Simulation summary

DFT-r2SCAN predicts that an O atom (bonded to 1 In, 2 Ga and 1 Zn; to 1 In, 1 Ga and 1 Zn without the defect; 3.36 Å from the defect) at an O vacancy holding one H (charge -1; as H on metal; the missing O was bonded to 1 In, 2 Ga and 1 Zn; nearest metals Zn at 1.6 Å, In at 2.0 Å, Ga at 2.3 Å, In at 3.2 Å and Ga at 3.4 Å) in reduced-density amorphous InGaZnO4 (ρ = 5.24 g cm⁻³) (remark: such values missed their lab check; a learned potential made the glass; it may ionize in a larger cell; metals trap two of the electrons, and in HSE06 such forms are almost never as stable as charge +1) has a C_Q(¹⁷O) of -2.41 MHz and an electric-field-gradient (EFG) asymmetry η of 0.47.